Simulation summary

At the rev-vdW-DF2 level, a (202̄1)-oriented surface of BiTe₂ in P3̄m1 shows an E_surf of 0.35 J/m^2. At the DFT (r2SCAN) level, a (110)-oriented surface of AlZnNi₂ in Fm3̄m (non-spin-polarized) shows an E_surf of 1.74 J/m^2. At the DFT (r2SCAN) level, a (112̄0)-oriented surface of CuNi₂Mg₃La₃ in P6̄2m (different surface termination, without spin polarization) shows an E_surf of 0.97 J/m^2. According to RPBE, a (112̄1)-oriented surface of Pt₃B in P6₃22 has an E_surf of 1.19 J/m^2.